DFT results

InGa3P4 (R3m), under biaxial strain of -1.5% in the (0001) plane; HSE06; calculated electronic band gap 1.87 eV
Sc3GaN4 (R-3m); HSE06+D3(BJ); calculated electronic band gap 1.55 eV